Computed values

zinc-blende gallium phosphide, cobalt-for-gallium substitution (Co(Ga)), lowest-energy configuration for each charge state by DFT-r2SCAN (remark: not checked against measurements) -> lowest principal value of the elastic dipole (positive if it expands the crystal) (charge 0) -7.0 eV, middle principal value of the elastic dipole (positive if it expands the crystal) (charge 0) -2.0 eV, highest principal value of the elastic dipole (positive if it expands the crystal) (charge 0) -2.0 eV
monoclinic hafnium oxide, hydrogen–hydrogen defect pair (H(i)–H(i)), lowest-energy configuration for each charge state by DFT-r2SCAN (remark: the pair may not be bound; not checked against measurements) -> lowest principal value of the elastic dipole (positive if it expands the crystal) (charge +2, Fermi level at the valence band top) -3.9 eV, middle principal value of the elastic dipole (positive if it expands the crystal) (charge +2, Fermi level at the valence band top) 1.5 eV, highest principal value of the elastic dipole (positive if it expands the crystal) (charge +2, Fermi level at the valence band top) 11.5 eV
MgO (space group Fm-3m), N on O's site next to a vacancy of Mg, in its lowest form at each charge by DD-r2SCAN (remark: the supercell may bias an open shell's anisotropy; not checked against measurements) -> lowest principal value of the elastic dipole (positive if it expands the crystal) (charge -1, Fermi level at the valence band top) 3.0 eV, middle principal value of the elastic dipole (positive if it expands the crystal) (charge -1, Fermi level at the valence band top) 3.5 eV, highest principal value of the elastic dipole (positive if it expands the crystal) (charge -1, Fermi level at the valence band top) 10.7 eV
4H-SiC (space group P63mc), B on Si's site next to O on C's site, in its lowest form at each charge by DD-r2SCAN (remark: not checked against measurements) -> lowest principal value of the elastic dipole (positive if it expands the crystal) (charge +1, Fermi level at the valence band top) -18.5 eV, middle principal value of the elastic dipole (positive if it expands the crystal) (charge +1, Fermi level at the valence band top) -13.1 eV, highest principal value of the elastic dipole (positive if it expands the crystal) (charge +1, Fermi level at the valence band top) 3.0 eV
C (space group Fd-3m), Al on C's site next to As on C's site, in its lowest form at each charge by DD-r2SCAN (remark: the pair may not be bound) -> lowest principal value of the elastic dipole (positive if it expands the crystal) (charge 0) 46.6 eV, middle principal value of the elastic dipole (positive if it expands the crystal) (charge 0) 65.2 eV, highest principal value of the elastic dipole (positive if it expands the crystal) (charge 0) 65.2 eV
beta-silicon nitride, carbon–phosphorus defect pair (C(N)–P(Si)), lowest-energy configuration for each charge state by DFT-HSE06 (remark: the pair may not be bound; not checked against measurements) -> lowest principal value of the elastic dipole (positive if it expands the crystal) (charge -2, Fermi level at the valence band top) 4.4 eV, middle principal value of the elastic dipole (positive if it expands the crystal) (charge -2, Fermi level at the valence band top) 5.1 eV, highest principal value of the elastic dipole (positive if it expands the crystal) (charge -2, Fermi level at the valence band top) 17.6 eV
cuprite (cuprous oxide), vacancy–hydrogen defect pair (V(Cu)–H(i)), lowest-energy configuration for each charge state by DFT-r2SCAN (remark: not checked against measurements) -> lowest principal value of the elastic dipole (positive if it expands the crystal) (charge 0) -13.7 eV, middle principal value of the elastic dipole (positive if it expands the crystal) (charge 0) -12.2 eV, highest principal value of the elastic dipole (positive if it expands the crystal) (charge 0) -12.2 eV
A-type lanthanum oxide, fluorine-for-oxygen substitution (F(O)), lowest-energy configuration for each charge state by DD-r2SCAN (remark: not checked against measurements) -> lowest principal value of the elastic dipole (positive if it expands the crystal) (charge +1, Fermi level at the valence band top) 1.3 eV, middle principal value of the elastic dipole (positive if it expands the crystal) (charge +1, Fermi level at the valence band top) 2.4 eV, highest principal value of the elastic dipole (positive if it expands the crystal) (charge +1, Fermi level at the valence band top) 2.4 eV